Mn$_6$Ga$_5$ [P6$_3$/mmc, hexagonal]; r2SCAN meta-GGA; formation energy per atom -0.19 eV per atom